Computed values

Formula & Symmetry & Theory & Valence-band separation E$_{v1}$ − E$_{v2}$ within the VBM spin channel [eV] \\
\hline
monoclinic MoVO$_2$ & Pc, no. 7 & r2SCAN+U & 0.17 \\